Calculations on orthorhombic Ba2CaPbTi4O12 (Fmm2) with LDA+U (remark: doubtful: it includes the strain energy of another functional's geometry) yield a formation energy referenced to the Pmm2 phases of BaPbTi2O6 and BaCaTi2O6 of 1.134 meV/atom.